DFT results

Within ωB97M-V/SMD//B3LYP-D4 with no outer waters, aqueous [Si(C3H2O4)2(OH)(H2O)]⁻ (octahedral, singlet, ligand bound by 4 carboxyl O; ligand, in any protonation state: malonate) is found to have a HOMO energy of -10.237 eV, a LUMO energy (may be a diffuse state) of 0.779 eV, a continuum solvation energy of -283.0 kJ/mol and a dipole moment (about the center of mass) of 6.69 D. Within ωB97M-V/SMD//B3LYP-D4 with no outer waters, the water-solvated anion H₂PO₄⁻ (singlet, protonated at phosphoryl O ×2; ligand, in any protonation state: phosphate) is found to have a HOMO energy of -10.237 eV, a LUMO energy (may be a diffuse state) of 0.925 eV, a continuum solvation energy of -314.3 kJ/mol and a dipole moment (about the center of mass) of 7.30 D. Within ωB97M-V/SMD//B3LYP-D4 with no outer waters, WCl₆⁻ (aq) (doublet state, octahedral geometry) (remark: a structure keeps a stray imaginary mode) is found to have a HOMO energy of -8.858 eV, a LUMO energy (may be a diffuse state) of -2.285 eV, a continuum solvation energy of -161.8 kJ/mol and a dipole moment (about the center of mass) of 0.01 D. Within ωB97M-V/SMD//B3LYP-D4 with no outer waters, [In(NH₃)(H₂O)₅]3+ in water (octahedral, spin multiplicity 1) is found to have a HOMO energy of -12.706 eV, a LUMO energy (may be a diffuse state) of -0.199 eV, a continuum solvation energy of -1935.2 kJ/mol and a dipole moment (about the center of mass) of 4.77 D.